| crystal | space group | case | functional | remark | result |
|---|---|---|---|---|---|
| Li2ClF | P4/mmm | -1.5% uniaxial strain along [100] | PET-OMAD-S (machine-learned potential) | - | E_strain 0.690 meV per atom; uniaxial stress σ (positive in tension) -1.178 GPa |
| La2Y2N3F3 | Pm | uniaxial strain ∥ [001]: -1.6% | SevenNet-0 (machine-learned potential) | - | E_strain 1.073 meV per atom; uniaxial stress σ (positive in tension) -1.237 GPa |
| InSc3O6 | Cm | +1.2% biaxial strain in the (010) plane | PET-MAD-S 1.6 (machine-learned potential) | - | E_strain 3.441 meV per atom; mean in-plane stress (negative in compression) 3.648 GPa |
| HfSiO4 (hafnium silicate) | Ima2 | uniaxial strain ∥ [100]: -0.5% | SevenNet-0 (machine-learned potential) | - | E_strain 0.136 meV per atom; uniaxial stress σ (positive in tension) -0.345 GPa |
| ScCu2InO4 | C2/m | (010)-plane biaxial strain: +2% | PBEsol+U | - | E_strain 9.222 meV per atom; mean in-plane stress (negative in compression) 5.448 GPa |
| InFe3O6 | R3 | -1.5% biaxial strain in the (0001) plane | PBEsol | doubtful | E_strain 5.596 meV per atom |
| In6Se5S | - | 2D form, under an in-plane biaxial strain of +2.4% | PET-MAD-S 1.6 (machine-learned potential) | - | E_strain 8.320 meV per atom; mean in-plane stress (σxx + σyy)/2 (negative in compression) 1.512 N/m |
| Ga6AlSb7 | Imm2 | (001)-plane biaxial strain: -0.5% | MACE-MPA-0 (machine-learned potential) | - | E_strain 0.306 meV per atom; mean in-plane stress (negative in compression) -0.329 GPa |
| ordered Ge0.25Si0.75O2 | C2 | +2% biaxial (100) strain at constant perpendicular cell length | LDA | - | E_strain 1.045 meV per atom; mean in-plane stress (negative in compression) 0.750 GPa |
| CrFePtNi | Pmm2 | (100)-plane biaxial strain: -0.75% | MACE-MPA-0 (machine-learned potential) | - | E_strain 1.488 meV per atom; mean in-plane stress (negative in compression) -2.492 GPa |
| cubic cadmium fluoride | - | uniaxial strain ∥ [110]: -3% | PET-OMat-S (machine-learned potential) | - | E_strain 2.110 meV per atom; uniaxial stress σ (positive in tension) -1.757 GPa |
| YScN2 | P4/mmm | uniaxial strain ∥ [110]: +1% | vdW-DF2 | - | E_strain 1.077 meV per atom; uniaxial stress σ (positive in tension) 2.506 GPa |
| rock-salt lanthanum arsenide | - | (001)-plane biaxial strain: +1.5% | SevenNet-l3i5 (machine-learned potential) | - | E_strain 6.151 meV per atom; mean in-plane stress (negative in compression) 2.146 GPa |
| C | R-3m | -2% biaxial strain in the (0001) plane | GFN1-xTB (tight binding) | - | E_strain 34.06 meV per atom; mean in-plane stress (negative in compression) -33.20 GPa |
| TaNbO5 | Pmc21 | +1.5% biaxial strain in the (010) plane | PBE | - | E_strain 1.005 meV per atom; mean in-plane stress (negative in compression) 0.806 GPa |
| TiGe2O6 | C2 | +2.25% biaxial strain in the (001) plane | PET-MAD-S 1.6 (machine-learned potential) | - | E_strain 2.371 meV per atom; mean in-plane stress (negative in compression) 1.092 GPa |
| ScInAlN3 | P3m1 | sheared by +1.8% between the [1-100] and [0001] axes | PET-OMat-S (machine-learned potential) | - | E_strain 1.116 meV per atom; tangential stress 1.866 GPa |
| TlCu2TaS4 | Ama2 | (001)-plane biaxial strain: +2.4% | PBEsol | - | E_strain 2.092 meV per atom; mean in-plane stress (negative in compression) 0.683 GPa |
| W2S3Se | Cm | +2% biaxial strain in the (100) plane, other dimensions held | r2SCAN | doubtful: it includes the strain energy of another functional's geometry | E_strain -4.030 meV per atom |
| Pt4SSe4Te3 | Pm | sheared by +1.2% between the [010] and [001] axes | r2SCAN+D3(BJ) | - | E_strain 0.308 meV per atom; tangential stress 0.364 GPa |
| NaBiS2 | R-3m | +0.75% biaxial strain in the (0001) plane | MACE-MPA-0 (machine-learned potential) | - | E_strain 0.777 meV per atom; mean in-plane stress (negative in compression) 0.671 GPa |
| SnSiGeAs4 | P2 | -1.5% biaxial (001) strain at constant perpendicular cell length | PBE | - | E_strain 3.889 meV per atom; mean in-plane stress (negative in compression) -1.723 GPa |
| Ca3PbF8 | Cmmm | (001)-plane biaxial strain: +1.5% | PBE | - | E_strain 1.826 meV per atom; mean in-plane stress (negative in compression) 1.599 GPa |
| Ba4Ti2PtO10 | Cmce | uniaxial strain ∥ [010]: +1% | PBEsol | - | E_strain 0.532 meV per atom; uniaxial stress σ (positive in tension) 1.162 GPa |